DFT results

crystal & symmetry & case & theory & relative energy E_rel (reference: P4/mmm structure) [meV/atom] \\
\hline
Ba2ZrTiO6 & P4/mmm & started as Pmm2 & GGA-PBE & 0.00 \\